Compound, Symmetry, Case, Method, Remark, "Log10 of the equilibrium pairing constant (the pairs' concentration over the product of the lone atoms', all per host atom, in dilute solution at 100 °C)", "Log10 of the equilibrium pairing constant (the pairs' concentration over the product of the lone atoms', all per host atom, in dilute solution at 400 °C)"
aluminum (Al), #225, "Ti on one Al site paired with F displaced from the center of a second, vacant Al site, 108-atom host supercell", r2SCAN, "not checked against measurements; may include binding to the vacancy beside F; the interaction reaches far, so further shells and periodic images may matter; may not be converged with the k-mesh; only an order of magnitude, with no vibrational entropy", 2.2, 1.7
copper (Cu), #225, "substitutional-interstitial Ti-O pair (Ti on the Cu site), 108-atom host supercell", RPBE on rescaled r2SCAN geometries, "not checked against measurements; only an order of magnitude, with no vibrational entropy", 18.5, 10.6